When triclinic GeNO₃P (space group P1, No. 1) is calculated with r²SCAN, static, by perturbation theory, the largest static d for like polarisations is 5.20 pm/V and the powder-averaged static d is 2.77 pm/V.

When Li2WSe4 (space group I-4) is calculated with r²SCAN, static, by perturbation theory, the largest static d for like polarisations is 32.96 pm/V and the powder-averaged static d is 24.12 pm/V.

We ran r²SCAN, static, by perturbation theory on monoclinic BeNO₂P (space group Cc, No. 9) and found that its largest static d for like polarisations is 1.19 pm/V and its powder-averaged static d is 0.71 pm/V.

When LiHgAsS4 (space group I-4) is calculated with r²SCAN, static, by perturbation theory, the largest static d for like polarisations is 53.64 pm/V and the powder-averaged static d is 39.26 pm/V.

We ran r²SCAN, static, by perturbation theory on tetragonal CdCs₂O₄Ti (space group I-4, No. 82) and found that its largest static d for like polarisations is 6.12 pm/V and its powder-averaged static d is 4.48 pm/V.

When monoclinic Br₃Cl₃INb₃Te (space group Cm, No. 8) is calculated with r²SCAN, static, by perturbation theory, the largest static d for like polarisations is 281.73 pm/V and the powder-averaged static d is 118.03 pm/V.

When monoclinic Br₃Cl₃INb₂TaTe (space group Cm, No. 8) is calculated with r²SCAN, static, by perturbation theory, the largest static d for like polarisations is 240.23 pm/V and the powder-averaged static d is 101.23 pm/V.

When orthorhombic phosphorus oxynitride (PON) (space group I2₁2₁2₁, No. 24) is calculated with r²SCAN, static, by perturbation theory, the largest static d for like polarisations is 2.83 pm/V and the powder-averaged static d is 2.07 pm/V.